CrMoO₆ [P4mm]; rSCAN (remark: doubtful: it includes the strain energy of another functional's geometry); formation energy -1.8 eV per atom
VCuNi [Imm2]; DFT (PBE); formation energy -0.1 eV per atom